r2SCAN+D3(BJ)-ATM run on ordered In₀.₅Ga₀.₅S₀.₅Se₀.₅ (C2/m), neutral V_Ga, calculated in a cell of 24 atoms finished: total spin magnetic moment of the cell = 1 μB, highest spin magnetic moment among all atomic sites = 0.397 μB
PBEsol+U run on Mg₂NiO₄ (Imma), Au_Ni, 1 in every 8 substituted finished: total spin magnetic moment of the cell = 1 μB, highest spin magnetic moment among all atomic sites = 0.883 μB
r²SCAN run on inverse spinel NiGa₂O₄ (Imma), P_O (next to 3 Ga and 1 Ni), 1 in every 16 substituted (remark: not the ground state) finished: total spin magnetic moment of the cell = 7 μB, highest spin magnetic moment among all atomic sites = 1.684 μB
DD-RSH-CAM run on CsGaBr₄ (Pnma), neutral V_Cs, calculated in a cell of 24 atoms (remark: doubtful: differences from other cells or methods may come from unequal k-meshes, smearings or other settings) finished: total spin magnetic moment of the cell = 1 μB, highest spin magnetic moment among all atomic sites = 0.205 μB
r²SCAN run on LiFeCl₄ (I4̄), Zn_Li, 1 in every 5 substituted finished: total spin magnetic moment of the cell = 24 μB, highest spin magnetic moment among all atomic sites = 3.905 μB
LDA run on La₃CuGeS₇ (P6₃), Bi_S (site 2 of 3), 1 in every 14 substituted (remark: doubtful) finished: total spin magnetic moment of the cell = 0.499 μB, highest spin magnetic moment among all atomic sites = 0.229 μB
GGA-PBEsol run on In2Si2O7 (Fd-3m), Fe substituting for In, 1 in 8 finished: total spin magnetic moment of the cell = 5 μB, highest spin magnetic moment among all atomic sites = 3.806 μB
r²SCAN run on BaSr2AlO4F (I4/mcm), In substituting for Sr, 1 in 8 finished: total spin magnetic moment of the cell = 1 μB, highest spin magnetic moment among all atomic sites = 0.222 μB